Computed values

| crystal | space group | system | theory | remark | result |
|---|---|---|---|---|---|
| Ba4RhAsCl2 | P2/m | - | optB86b-vdW | - | calculated bandgap 0.88 eV |
| ordered Cs₀.₇₅Rb₁.₂₅S | No. 6 | - | DFT (LDA) | - | m_e* 0.29 m_e |
| Sc2GaSi2 | P4/mbm | - | DFT (LDA) | - | electronic DOS in a window of about ±0.2 eV centered on the Fermi energy 0.326 states/eV per atom |
| Bi₂Ge₂O₇ | No. 12 | - | r²SCAN+D3(BJ)-ATM | - | direction-averaged hole mass m_h (harmonic mean) 1.470 m_e |
| Ta4Nb | P-1 | - | DFT-PBEsol | - | cell volume per atom 17.6 Å^3/atom |
| Ti₅Co | No. 123 | - | PET-OMat-S (machine-learned potential) | - | minimum optical phonon frequency ω_min at the Γ point (imaginary modes negative) 93.42 cm-1 |
| Ti2C | Fd-3m | - | rMS-RPBEl | doubtful: it includes the strain energy of another functional's geometry | enthalpy of formation -0.69 eV/atom |
| InGaBP₃ | No. 186 | - | DFT-PBEsol | - | enthalpy of formation -0.01 eV/atom |
| ordered Al₀.₅In₀.₅O | No. 107 | under uniaxial strain of +1% in the [110] direction | MACE-MPA-0 (machine-learned potential) | - | cell volume per atom 15.6 Å^3/atom |
| SrPt₂Hg₃ | No. 191 | - | SevenNet-l3i5 (machine-learned potential) | - | cell volume per atom 23.1 Å^3/atom |
| BaLaI₅ | No. 15 | - | DFT-PBEsol | - | calculated bandgap 2.16 eV |
| Ti6InSb2 | P-62m | - | DFT-HSE06 | - | electronic DOS in a window of about ±0.2 eV centered on the Fermi energy 0.369 states/eV per atom |